Pt3Cu2ZnH2 (P-3m1) by r²SCAN -> atomic volume 11.2 Å^3/atom
LiScGe (F-43m), temperature: 300 by Boltzmann equation in PET-MAD, on a structure that the potential relaxed and DFT didn't -> MLIP-BTE fraction of phonon thermal conductivity arising from intermode tunneling at room temperature 0.59 %, proportion of heat-carrying phonon scattering due to 4-phonon interactions at room temperature (Peierls-Boltzmann equation, machine-learning force field) 13.2 %, Λ_50 at room temperature (phonon BTE, MLIP) 206.1 nm, κ_L along a at room temperature (MLIP, BTE) 17.99 W/m-K, κ_L along b at room temperature (BTE, MLIP) 17.99 W/m-K, κ_L along c at room temperature (MLIP-BTE) 17.99 W/m-K
PbGa4S4(201) surface (Pa-3) by r²SCAN (remark: perhaps lowered by a distortion) -> surface energy σ 0.62 J/m²
Mg3Al4C4S (P63/mmc) by HSE06 -> theoretical band-gap energy 2.52 eV
SrGa2As2O (R3m) by r²SCANh -> net spin moment 0.00 μB/atom
KNa2CaFe2(PO4)3 (C2/c) by HSE06, on the structure from r²SCAN+U -> optical dielectric constant 2.72
Hg2SiSe4 (Pc) by r²SCAN+rVV10 -> formation energy -0.37 eV/atom
silicon phosphide (P6_3/mmc), carriers: holes by a thermal average over PBEsol's bands (fitted to HSE06's) -> HSE06 hole conductivity mass m*_cond 0.502 m₀
TlBa2F7 (P2_1/c) by r²SCAN+rVV10 -> rigidity modulus 28 GPa, Young's modulus of elasticity 73 GPa
ThRhPd2 (P4/mmm) by r²SCAN+rVV10 -> atomic volume 17.8 Å^3/atom
Si2B2O7 (Pmn2_1) by r²SCAN -> atomic volume 11.2 Å^3/atom
Sr2PrAs2Br (P-3m1), temperature: 300 by Boltzmann equation in PET-OMat, on a structure that the potential relaxed and DFT didn't -> MLIP-BTE fraction of phonon thermal conductivity arising from intermode tunneling at room temperature 7.46 %, proportion of heat-carrying phonon scattering due to 4-phonon interactions at room temperature (Peierls-Boltzmann equation, machine-learning force field) 24.1 %, Λ_50 at room temperature (phonon BTE, MLIP) 8.7 nm, κ_L along a at room temperature (MLIP, BTE) 1.74 W/m-K, κ_L along b at room temperature (BTE, MLIP) 1.74 W/m-K, κ_L along c at room temperature (MLIP-BTE) 0.55 W/m-K
ScHfAu2(211) surface (Fm-3m) by r²SCAN -> surface energy σ 1.46 J/m²
Zn2In3VO9 (Cm) by HSE06 -> atomic volume 11.8 Å^3/atom
infinite-layer CaCuO2 by HSE06, on the structure from r²SCAN+U, of the electrons alone, at long wavelengths -> birefringence Δn 0.440, index of refraction 2.223
RaPo (Fm-3m), temperature: 600, carriers: electrons, doping: 19 by phonons at Γ and the response to a field (r²SCAN+rVV10) -> static dielectric constant used in AMSET 11.5, polar phonon effective energy ħω_eff 13 meV
HfNb2Cu (P4/nmm) by r²SCAN -> atomic volume 17.4 Å^3/atom
Na3AsTe3 (P213) by r²SCAN+rVV10 -> theoretical band-gap energy 1.56 eV
CdBe4Te5 (I-4m2), temperature: 300 by Boltzmann equation in r²SCAN+rVV10 -> BTE-calculated mean phonon thermal conductivity κ_ph at room temperature using the r²SCAN functional 10.91 W/m-K, minimum over directions of the lattice thermal conductivity (LTC) at room temperature using r²SCAN with a dispersion correction 5.24 W/m-K, lattice thermal conductivity anisotropy κ_max/κ_min at room temperature (dispersion-corrected r2SCAN) 2.6, mean fractional phonon linewidth ⟨Γ/ω⟩ at room temperature from vdW-corrected r²SCAN 0.6 %, off-diagonal share of the lattice thermal conductivity at room temperature from r2SCAN Boltzmann transport 0.76 %
Tl2AgInSb2Te2Se4 (C2/m) by r²SCAN -> formation energy -0.37 eV/atom
K2BiNbO6(100) surface (Fm-3m) by r²SCAN (remark: may be polar) -> surface energy σ 0.84 J/m²
MnPdO4 (P2_12_12) by HSE06 -> net spin moment 0.00 μB/atom
Ti3P-type Ta3Ge by r²SCAN -> atomic volume 17.2 Å^3/atom
delafossite LaCuO2 (R-3m) by r²SCAN+U -> net spin moment 0.00 μB/atom